MgCd2Sc6In3 [C2/m] by r2SCAN => mean distance from Mg to its 12 nearest neighbours 3.214 Å, mean distance from Cd to its 12 nearest neighbours 3.208 Å